Computed values

The etch step (*Si)(*SiH)2SiH + HF(g) → (*Si)(*SiH)SiHF + *SiH2 (HF breaking the Si-Si chain bond) on Si(110), with one H on each top Si atom (1.25 nm² cell) was studied in HSE06-D3(BJ)//r2SCAN+rVV10 (remark: not checked against measurements), where its adsorption energy ΔE_ads of the unreacted species (more negative = more strongly bound) equals -0.14 eV and its ΔE (separated reactants → product) equals -0.07 eV.
The etch step (*O)SiF3 + HF(g) → *OH + SiF4(g) (HF breaking the last Si-O back bond, with a neighbouring group of the surface as the proton's relay; once the site has reacted with 2 HF) on amorphous SiO2 with a surface concentration of 1.4 free –OH sites/nm² (reaction site: Si, initial bonds to F: 1.56, 1.57 and 1.58 Å, to O: 1.59 Å, bond broken: 1.59 Å, cell area: 1.45 nm²) was studied in HSE06-D3(BJ)//r2SCAN+rVV10 (remark: not checked against measurements; one patch of a glass that a learned potential made; one site of one small amorphous model; the surface is metastable, as it has a lower form), where its adsorption energy ΔE_ads of the unreacted species (more negative = more strongly bound) equals -0.43 eV, its relative energy of the separated products (separated reactants = 0) equals 0.08 eV, its reaction energy E_rxn (separated reactants to separated products, best of the sites sampled) equals -0.03 eV, its energy of the adsorbed products relative to the separated reactants equals -0.21 eV and its desorption energy E_des of the volatile product equals 0.29 eV.
Within rev-vdW-DF2//r2SCAN+rVV10, the reaction C2H2(g) → C2H2* (addition to dangling bonds; one C atom bonds to each site) at the two atoms of one dimer (bare Ge and bare Ge) on otherwise Cl-terminated Si(001)-(2×1) (2.36 nm² surface cell) (remark: not checked against measurements) is found to have an E_ads of the unreacted molecule (negative = bound) of -0.68 eV and a reaction energy ΔE, separated reactants → product of -1.93 eV.